Calculated properties

compound & space group & case & functional & remark & highest Γ-point phonon frequency [cm⁻¹] \\
\hline
cubic Sr$_2$VWO$_6$ & #225 & - & r²SCAN & not the ground state; doubtful; without LO-TO splitting & 709 \\
triclinic AgBi$_3$S$_6$ & #2 & uniaxially strained by -0.8% along [010] & PET-OMat-S (machine-learned potential) & without LO-TO splitting & 312 \\
Ga2Mn2YC & P4/mmm & -1% [100] uniaxial strain & r²SCAN & without LO-TO splitting & 554 \\
tetragonal ordered In$_{0.5}$Ga$_{0.5}$As$_{0.5}$P$_{0.5}$ & #115 & uniaxially strained by -0.75% along [001] & GFN1-xTB (tight binding) & without LO-TO splitting & 349 \\